Calculated properties

formula, space group, theory, result
MoIr3, Pmmn, DFT (r2SCAN), states at the Fermi level per eV per atom of its element (Mo 4d) 0.51; states at the Fermi level per eV per atom of its element (Ir 5d) 0.61
CrCo5, Cm, DFT (r2SCAN), states at the Fermi level per eV per atom of its element (Cr 3d) 1.10; states at the Fermi level per eV per atom of its element (Co 3d) 0.73
BaRhSn5, "P4/mmm, tetragonal", DFT (r2SCAN), states at the Fermi level per eV per atom of its element (Ba 5d) 0.14; states at the Fermi level per eV per atom of its element (Rh 4d) 0.33; states at the Fermi level per eV per atom of its element (Sn 5s) 0.044; states at the Fermi level per eV per atom of its element (Sn 5p) 0.23
Pd7Au3In, "P1, triclinic", DFT (r2SCAN), states at the Fermi level per eV per atom of its element (Pd 4d) 0.46; states at the Fermi level per eV per atom of its element (Au 5d) 0.12; states at the Fermi level per eV per atom of its element (In 5s) 0.082; states at the Fermi level per eV per atom of its element (In 5p) 0.22
LaCuAgZn3, P-6m2, DFT (r2SCAN), states at the Fermi level per eV per atom of its element (La 5d) 1.15; states at the Fermi level per eV per atom of its element (La 4f) 0.12; states at the Fermi level per eV per atom of its element (Cu 3d) 0.090; states at the Fermi level per eV per atom of its element (Ag 4d) 0.051; states at the Fermi level per eV per atom of its element (Zn 3d) 0.008
La6RuRh, "R-3, rhombohedral", DFT (r2SCAN), states at the Fermi level per eV per atom of its element (La 5d) 0.95; states at the Fermi level per eV per atom of its element (La 4f) 0.086; states at the Fermi level per eV per atom of its element (Ru 4d) 0.22; states at the Fermi level per eV per atom of its element (Rh 4d) 0.15
Ni2Ta11Se8, "Pnnm, orthorhombic", DFT (r2SCAN), states at the Fermi level per eV per atom of its element (Ni 3d) 1.04; states at the Fermi level per eV per atom of its element (Ta 5d) 0.88; states at the Fermi level per eV per atom of its element (Se 4p) 0.17
Cu3GeTe4, "Pmn21, orthorhombic", r2SCAN+rVV10, states at the Fermi level per eV per atom of its element (Cu 3d) 0.25; states at the Fermi level per eV per atom of its element (Ge 4s) 0.008; states at the Fermi level per eV per atom of its element (Ge 4p) 0.069; states at the Fermi level per eV per atom of its element (Te 5s) 0.007; states at the Fermi level per eV per atom of its element (Te 5p) 0.44
Pd5Pt2Ga3, "C2/m, monoclinic", DFT (r2SCAN), states at the Fermi level per eV per atom of its element (Pd 4d) 0.22; states at the Fermi level per eV per atom of its element (Pt 5d) 0.21; states at the Fermi level per eV per atom of its element (Ga 4s) 0.068; states at the Fermi level per eV per atom of its element (Ga 4p) 0.23
Sr2CaAg3Sn4, "P-4m2, tetragonal", DFT (r2SCAN), states at the Fermi level per eV per atom of its element (Sr 4d) 0.35; states at the Fermi level per eV per atom of its element (Ca 3d) 0.41; states at the Fermi level per eV per atom of its element (Ag 4d) 0.073; states at the Fermi level per eV per atom of its element (Sn 5s) 0.044; states at the Fermi level per eV per atom of its element (Sn 5p) 0.76
Co2NbSn, "Fm-3m, cubic", DFT (r2SCAN), states at the Fermi level per eV per atom of its element (Co 3d) 0.12; states at the Fermi level per eV per atom of its element (Nb 4d) 1.02; states at the Fermi level per eV per atom of its element (Sn 5s) 0.006; states at the Fermi level per eV per atom of its element (Sn 5p) 0.065
ScNb2Ga4, "I4/mmm, tetragonal", DFT (r2SCAN), states at the Fermi level per eV per atom of its element (Sc 3d) 0.54; states at the Fermi level per eV per atom of its element (Nb 4d) 0.63; states at the Fermi level per eV per atom of its element (Ga 4s) 0.012; states at the Fermi level per eV per atom of its element (Ga 4p) 0.12
Ti8TaNb2, "C2/m, monoclinic", DFT (r2SCAN), states at the Fermi level per eV per atom of its element (Ti 3d) 1.07; states at the Fermi level per eV per atom of its element (Ta 5d) 0.77; states at the Fermi level per eV per atom of its element (Nb 4d) 0.83
W2Cr3Mn, "R-3m, rhombohedral", DFT (r2SCAN), states at the Fermi level per eV per atom of its element (W 5d) 0.70; states at the Fermi level per eV per atom of its element (Cr 3d) 0.80; states at the Fermi level per eV per atom of its element (Mn 3d) 0.79
Pd12AgSn3, "P4/mmm, tetragonal", DFT (r2SCAN), states at the Fermi level per eV per atom of its element (Pd 4d) 0.69; states at the Fermi level per eV per atom of its element (Ag 4d) 0.20; states at the Fermi level per eV per atom of its element (Sn 5s) 0.14; states at the Fermi level per eV per atom of its element (Sn 5p) 0.23
RuV2Te6, "C2/c, monoclinic", r2SCAN+rVV10, states at the Fermi level per eV per atom of its element (Ru 4d) 0.68; states at the Fermi level per eV per atom of its element (V 3d) 0.41; states at the Fermi level per eV per atom of its element (Te 5s) 0.008; states at the Fermi level per eV per atom of its element (Te 5p) 0.16